[r2SCAN-D4//ωB97X-D3(BJ)] the gas-phase protolysis Ta(CH3O)Cl4 + CH3OH → Ta(CH3O)2Cl3 + HCl (remark: the same calculation in ωB97M-V missed its lab check on transition metals' reaction enthalpies): reaction enthalpy at 298 K = -27.1 kJ/mol
[ωB97M-V//ωB97X-D3(BJ)] the gas-phase dissociation Sc(tBu)Cl2⁻ → Sc(tBu)Cl⁻ (rearranged) + Cl (remark: not checked against measurements): dissociation energy at 0 K = 5.67 eV
[DFT-r2SCAN] amorphous In-Ga oxide (In:Ga = 2:1), O atom (bonded to 2 In and 2 Ga; 3.79 Å from the defect) at interstitial H (charge -1; as a hydroxyl; nearest metals Ga at 2.4 Å, In at 2.6 Å, Ga at 2.8 Å, In at 3.0 Å and In at 3.1 Å) (remark: not checked against measurements; a learned potential made the glass; metals trap two of the electrons, and in HSE06 such forms are almost never as stable as charge +1; without the cell's charged background, about 0.2 eV higher per unit of positive charge; with the core hole its sign may differ): initial-state O 1s binding-energy shift (relative to its element's mean in the defect-free film) = -0.16 eV, initial-state O 1s binding-energy shift (relative to the same atom without the defect) = -0.17 eV
[HSE06 on r2SCAN geometries] amorphous In-Ga-Zn-O (In:Ga:Zn = 3:2:1), O atom (bonded to 3 In at 2.08 to 2.15 Å), pristine structure from quench run 6 (remark: such values missed their lab check; a learned potential made the glass): quadrupole coupling C_Q of ¹⁷O = 5.33 MHz